PtIrAl (P3m1) / DFT-PBEsol / resistivity–mean free path product in the basal plane: 7.459 10⁻¹⁶ Ω m² / c-axis resistivity scaling figure of merit (ρ0λ): 37.74 10⁻¹⁶ Ω m²
Cu3Rh (R-3m), with the lattice vectors of Ru3Rh / DFT-PBE / resistivity–mean free path product in the basal plane: 7.595 10⁻¹⁶ Ω m² / c-axis resistivity scaling figure of merit (ρ0λ): 9.787 10⁻¹⁶ Ω m²
RuCoNi (I4mm), with the lattice vectors of FeCoNi / DFT-PBEsol / resistivity–mean free path product in the basal plane: 3.959 10⁻¹⁶ Ω m² / c-axis resistivity scaling figure of merit (ρ0λ): 6.611 10⁻¹⁶ Ω m²
CaCuSe2 (P4/mmm) / DFT-PBE / resistivity–mean free path product in the basal plane: 13.90 10⁻¹⁶ Ω m² / c-axis resistivity scaling figure of merit (ρ0λ): 683.7 10⁻¹⁶ Ω m²